DFT results

[LDA] Mg5OSe4 in I-4m2: hole mass (harmonic mean over directions) = 1.419 m_e
[r2SCAN] SrCaNBr in No. 186 (remark: doubtful): hole mass (harmonic mean over directions) = 3.173 m_e
[r2SCAN] Lu2Ga2SiGe3O14 in C2/m (remark: doubtful): hole mass (harmonic mean over directions) = 1.562 m_e
[r2SCAN] TlNaCdO₂ (thallium sodium cadmium oxide) in No. 12 (remark: doubtful): hole mass (harmonic mean over directions) = 3.618 m_e
[PBEsol] LiGeP in No. 160 (remark: doubtful): hole mass (harmonic mean over directions) = 0.269 m_e
[LDA+U] Gd₆TeO₁₂ in No. 148: hole mass (harmonic mean over directions) = 1.806 m_e, largest spin moment on one atom = 6.856 μB
[mTASK] Ca₂GeTe₃ in No. 164 (remark: doubtful): hole mass (harmonic mean over directions) = 0.866 m_e
[PBEsol] Zn₃SeTeS in No. 9 (remark: doubtful): hole mass (harmonic mean over directions) = 0.241 m_e